Simulation summary

| Crystal | Space group | Theory | CIELAB lightness L* | a* coordinate in CIELAB color space | b* coordinate in CIELAB colour space | Chroma C* |
|---|---|---|---|---|---|---|
| Hf4Zn3Ga | Pmm2, #25 | r2SCAN meta-GGA | 71 | 3 | 6 | 7 |